[r²SCAN] β-Bi2O3: E_f = -1.31 eV atom⁻¹ [measured: Bi2O3 (P21/c): formation enthalpy = -577 kJ/mol (298 K)]